With DD-r2SCANH with spin-orbit coupling, we obtain for ZnC5PO3NH6Cl2 (P21/c) an offset of the lowest direct gap above the band gap computed with DD-r²SCANH of 0.04 eV.
Calculations on orthorhombic perovskite TbRhO$_{3}$ with DD-r2SCANH (remark: 4f levels left out) yield an offset of the lowest direct gap above the band gap computed with DD-r²SCANH of 0.00 eV.
With DD-r2SCANH with spin-orbit coupling, we obtain for RbNaPbO$_{3}$ (No. 63) an offset of the lowest direct gap above the band gap computed with DD-r²SCANH of 0.00 eV.
With DD-r2SCANH with spin-orbit coupling, we obtain for Cu4P3Se4 (P-1) an offset of the lowest direct gap above the band gap computed with DD-r²SCANH of 0.22 eV.
Calculations on Sr$_{2}$CaTi$_{3}$O$_{9}$ (No. 123) with DD-r2SCANH with spin-orbit coupling yield an offset of the lowest direct gap above the band gap computed with DD-r²SCANH of 0.40 eV.
With DD-r2SCANH with spin-orbit coupling, we obtain for calcite-type indium borate (No. 167) an offset of the lowest direct gap above the band gap computed with DD-r²SCANH of 0.50 eV.
Calculations on Al2TeSe2 (I41md) with DD-r2SCANH with spin-orbit coupling yield an offset of the lowest direct gap above the band gap computed with DD-r²SCANH of 0.09 eV.
With DD-r2SCANH with spin-orbit coupling, we obtain for SZO (No. 62) an offset of the lowest direct gap above the band gap computed with DD-r²SCANH of 0.03 eV.
With DD-r2SCANH with spin-orbit coupling, we obtain for Ga$_{2}$Si$_{2}$O$_{7}$ (No. 14) an offset of the lowest direct gap above the band gap computed with DD-r²SCANH of 0.04 eV.
Calculations on MgInAlTe$_{4}$ (No. 82) with DD-r2SCANH with spin-orbit coupling yield an offset of the lowest direct gap above the band gap computed with DD-r²SCANH of 0.21 eV.
Calculations on cubic lanthanum gallate with DD-r2SCANH with spin-orbit coupling yield an offset of the lowest direct gap above the band gap computed with DD-r²SCANH of 0.22 eV.